Computed values

LAK on r²SCAN geometries gives an O atom (bonded to 2 Ga and 1 Zn; to 2 Ga without the defect; 3.86 Å from the defect) at interstitial H (charge -1; as a hydroxyl; nearest metals Zn at 2.3 Å, Zn at 2.4 Å, Ga at 2.5 Å, Ga at 2.6 Å and Zn at 2.7 Å) in a-In–Ga–Zn–O with cation ratio In:Ga:Zn = 2:3:1 (remark: such values missed their lab check; a learned potential made the glass; metals trap two of the electrons, and in HSE06 such forms are almost never as stable as charge +1) a quadrupole coupling C_Q of ¹⁷O of 4.68 MHz.
r²SCAN+rVV10 gives a single Ni atom adsorbed on the Ru(0001) surface at a biaxial tensile strain of 1.5% (remark: not checked against measurements) a hopping diffusion barrier in the easiest direction of 0.305 eV.
r²SCAN predicts that wurtzite-type ZnS with magnesium substituted on 50% of the cation sites (zero external stress, single Zn24Mg24S48 SQS cell, concerted ferroelectric switching via layered hexagonal geometry) (remark: the same calculation in r2SCAN+rVV10 missed its lab check; real films switch at far lower fields) has an intrinsic coercive field from the path's steepest slope (forward) of 27.2 MV/cm and an intrinsic coercive field from the path's steepest slope (backward) of 27.1 MV/cm.
rev-vdW-DF2 gives the band of the rock of CH2 bonded to C and N (the lower in wavenumber of 2 such; 2 modes per cell) at the reacting site after the step O-H* + SiMe3(NC4H8) → O-SiMe2(NC4H8)* + CH4 on amorphous SiO2 surface with 4.1 OH groups per nm² (slab model with a cell area of 1.5 nm²) (remark: not checked against measurements; one small patch, and a learned potential made the glass; the product may have lower forms) an infrared intensity (per cell, field normal to the surface) of 0.6 km/mol.
TASK predicts that an extra carbon atom in an interstitial position near the SiO2/SiC(11-20) boundary (4H polytype) (d = 0.7 Å into 4H-SiC (interface 2), q = +2: 1 C + 3 Si bonded, q = -2: 1 C + 3 Si bonded) (remark: one site in one model; shallow levels aren't counted; includes a wider rearrangement of the stack; the defect moves or rebonds away from this site; its depth differs with its charge) has a stable charge with the Fermi level at the VBM of 4H-SiC of 2 e and a stable charge with the Fermi level at the CBM of 4H-SiC of -2 e.
optB88-vdW//rev-vdW-DF2 gives Ru(acac)3 adsorbed on Al-terminated RuAl(100) precovered with 1.9 CH3CH(CH2)CH3 per nm² (1.61 nm² cell, acac: acetylacetonate) (remark: the same calculation in rev-vdW-DF2 missed its lab check on clean surfaces) an adsorption energy (negative if bound) of -4.21 eV and a change in adsorption energy from the clean surface (positive if weaker) of -0.36 eV.
r²SCAN+rVV10 predicts that the etch step Br2(g) → Br (on a further Br) + Br (on the site's neighbour Br and a further Br), with none of the surface's bonds parted (the first reaction of Br2 near the Ge-Ge back bond of (*Ge)3GeBr) on Ge(111), with one Br on each top Ge atom (1.25 nm² cell) (remark: this method missed its lab check on barriers; a lower path may exist; another bond may react more easily) has an activation barrier (from the adsorbed state) of 2.13 eV, a transition-state energy (relative to the separated reactants) of 1.91 eV, a reverse barrier of 0.34 eV and an overall barrier (largest rise from any state to a later one) of 2.13 eV.
r²SCAN with a full core hole predicts that an O atom (neighbours Ga at 1.85 Å (which has 4 O), Zn at 1.97 Å (3 O), Zn at 2.06 Å (3 O), Zn at 2.09 Å (5 O); 2.75 Å from the defect) at an O vacancy (charge 0; the missing O was bonded to 1 Ga and 2 Zn; nearest metals Ga at 1.5 Å, Zn at 1.6 Å, Zn at 2.0 Å, Ga at 3.1 Å and Zn at 3.6 Å) in amorphous ternary oxide containing gallium and zinc in a mole ratio of 1 to 2 (convolved with a 1 eV broadening function, energies calibrated on the observed peak of ZnO) (remark: not checked against measurements; a learned potential made the glass) has a peak cross-section of the O K-edge absorption (1st of 2 peaks) of 0.96 Mb and a peak cross-section of the O K-edge absorption (2nd of 2 peaks) of 0.57 Mb.
r²SCAN+rVV10//rev-vdW-DF2 gives the elementary step SiH3CH3* → SiH2CH3* + H* on the Si termination of tetragonal MoSi2(112) at 12.1 nm⁻² O precoverage (periodic surface cell of 1.24 square nanometres) (remark: the same calculation in rev-vdW-DF2 missed its lab check on clean surfaces' barriers; the layer has a lower arrangement that the search missed; the surface itself rearranges; may include a further rebuilding of the surface) an energy of the transition state relative to the gas-phase reactant of 0.90 eV.
rev-vdW-DF2 gives the elementary step cyclo[CH(SiI)CHCHCHCH]* → cyclo[CH(Si)CHCHCHCH]* + I* on the Co/Si-terminated CoSi2(110) surface (remark: not checked against measurements) a reaction energy (each species adsorbed separately) of -0.22 eV.
r²SCAN with HSE06 band edges predicts that an As interstitial defect (As_i) in ZrSiO4 (zirconium silicate) [I41/amd] (remark: a lower state may be missing; such peaks were too low in GaN) has an emission peak if radiative (hole capture at charge +1) of 1.75 eV.
PBEsol on r²SCAN geometries gives Be at an Ta site in a-Ir45Ta55 (averaged over the different sites) (remark: the same calculation in r2SCAN missed its lab check; a learned potential made the glass; only 2 sites gave a value; sites were chosen for an easy hop of the host's atom) an activation energy of the vacancy hop relative to Ta's own (barrier difference less binding) of 0.82 eV.